DFT results

Formula	System	Theory	Remark	Result
wurtzite Al0.75Sc0.25N with P on 8.33% of the anion sites	stress-free, one quasi-random Al36Sc12P4N44 cell	DFT (r2SCAN)	-	longitudinal acoustic velocity along c (open circuit) 9.31 km s⁻¹
dissociation of adsorbed CH2CHCCH2 into adsorbed CH2CCHCH and H on Ir(111)	-	rev-vdW-DF2	not checked against measurements	Δ_rE for separately adsorbed species 0.05 eV